Simulation summary

crystal	symmetry	theory	remark	result
scheelite-type BaWO4	I41/a	GW (G0W0@r²SCAN)	-	calculated least direct gap 7.42 eV; quasiparticle weight at valence top 0.77; quasiparticle weight at conduction bottom 0.82; calculated band gap with spin-orbit coupling 7.31 eV; calculated least direct gap with spin-orbit coupling 7.38 eV
Cs₃Sb₂I₆Br₃	#164	r²SCAN+rVV10	-	calculated least direct gap 1.61 eV; calculated band gap with spin-orbit coupling 1.47 eV
BaPrNpO₆	#163	DFT-HSE06	4f levels left out	calculated least direct gap 3.20 eV; calculated band gap with spin-orbit coupling 2.83 eV; calculated least direct gap with spin-orbit coupling 2.84 eV
LaFeN3	C2/m	DFT-HSE06	-	calculated least direct gap 1.79 eV